r²SCAN run on KNaAl2Si2 (space group P4mm) finished: a = 4.166 Å, cell parameter along the c axis = 8.065 Å
LDA run on rhombohedral intermetallic Ni3CuAl3 (space group R3m), (11-20) surface, 4.0 Å thick layer finished: work function Φ = 4.34 eV
r²SCAN run on orthorhombic TlCdBr3 (thallium cadmium bromide) (space group Pnma), (001) surface, 15.2 Å thick layer finished: calculated bandgap = 3.26 eV
HSE run on orthorhombic intermetallic Ti2Al (space group Pnma) (remark: doubtful: it includes the strain energy of another functional's geometry) finished: formation energy = -0.34 eV/atom